Simulation summary

Within a mean-field microkinetic model on rev-vdW-DF2 (worse than guessing on published processes), thermal ALD of ScSi on Sc/Si-terminated ScSi(010) (axes c < a < b) from Sc(MeCp)3, then SiH2I2 (doses: 10 Pa for 2 s then 100 Pa for 10 s, with 5 s purges) (remark: this model missed its lab check; the model has no silicide that is richer in Si; growth from the precursor alone may be false; the precursor already loosens a ligand as it lands; the model has no sink for the precursor's carbon, so any that stays limits growth; some by-products' volatility is assumed; no growth of ScSi; that may be false, as this functional puts deposition too far uphill) is found to have a net Sc loading per cycle at T = 100 °C of 0.00 atoms/nm².